DFT results

Task: estimate the r²SCAN result for B substituting for C in hexagonal Hf₂TlC (#194) (1 of 8 replaced).
Answer: average DOS within approximately ±0.4 eV of the Fermi level 0.283 states/eV per atom

Q: What does r²SCAN give for neutral antisite Pt on the Ga sublattice (10-fold site) in rhombohedral BaPt₂CuGa₄ (#166) (32 atoms per supercell)?
A: The average DOS within approximately ±0.4 eV of the Fermi level is 0.372 states/eV per atom.

Task: estimate the HISS result for hexagonal Ti₆BSb₂ (#189).
Answer: average DOS within approximately ±0.4 eV of the Fermi level 0.263 states/eV per atom

Task: estimate the TM result for Cd substituting for Ag in tetragonal Au₂AgSn (#123) (1 of 8 replaced).
Answer: average DOS within approximately ±0.4 eV of the Fermi level 0.301 states/eV per atom

Task: estimate the r²SCAN result for Cu substituting for W in orthorhombic WP₂ (1 of 12 replaced).
Answer: average DOS within approximately ±0.4 eV of the Fermi level 0.194 states/eV per atom

Q: What does r²SCAN give for La4GeTe3 (Cmmm)?
A: The average DOS within approximately ±0.4 eV of the Fermi level is 0.450 states/eV per atom.

Task: estimate the HISS result for Ni substituting for Cu (next to 6 Cu and 6 Ti) in TiCuAl2 (R-3m) (1 in 8) (remark: doubtful: the average over energy may be far from the value at the Fermi level itself, and can even change the other way).
Answer: average DOS within approximately ±0.4 eV of the Fermi level 0.531 states/eV per atom

Q: What does optPBE-vdW give for tetragonal Sr₂IrPt₃Ge₄ (#115)?
A: The average DOS within approximately ±0.4 eV of the Fermi level is 0.464 states/eV per atom.